| Formula | Space group | Functional | Volume per atom [Å^3/atom] |
|---|---|---|---|
| CsSrTlCl6 | P312, #149 | GGA-PBEsol | 37.0 |